Computed values

monoclinic In2AuSb3 [Cm, No. 8], Imm2 site ordering
functional: LAK
DOS near E_F (about ±0.4 eV): 0.456 states/eV per atom